Within PBE+D4, alumina (Al₂O₃) [R3m] (uniaxially strained by +1.2% along [0001]) is found to have an electron effective mass of 0.36 m_e.
Within DFT-PBEsol, GeS₂Se₂Si [C2] (uniaxially strained by -0.5% along [001]) is found to have an electron effective mass of 0.52 m_e.
B3 titanium carbide was studied in DFT-PBEsol, where its electron effective mass equals 0.51 m_e.
Within DFT-PBE, cadmium fluoride (CdF₂) [P4₂/mnm] (biaxially strained by +2.4% in the (001) plane) is found to have an electron effective mass of 0.43 m_e. When unstrained CdF2 (Fm-3m) is measured, the electron mass is 0.4 m_e.
MgO₃Zn₂ [Imm2] was studied in PBE+D3, where its electron effective mass equals 0.23 m_e.
BaSrHf2O6 [Pmm2] (+2% biaxial strain in the (100) plane) was studied in PBE+rVV10L, where its electron effective mass equals 0.55 m_e.
Within DFT (LDA), CdZnGa4O8 [F-43m] is found to have an electron effective mass of 0.21 m_e.
Within rSCAN, a 2D sheet of indium(III) chloride (InCl₃) (keeping the InBr₃ lattice) is found to have an electron effective mass of 0.80 m_e.
rock salt calcium selenide was studied in DFT (LDA), where its electron effective mass equals 0.36 m_e.
Within mBJ, Cd₃In₂O₆ [R3m] is found to have an electron effective mass of 0.28 m_e.
Within DFT-PBEsol, NaLiNb2O6 [R3] is found to have an electron effective mass of 1.29 m_e.
Within DFT-PBE, aluminate sodalite Al₆Cd₄O₁₂S (uniaxial strain ∥ [111]: -3%, transverse dimensions constant) is found to have an electron effective mass of 0.38 m_e.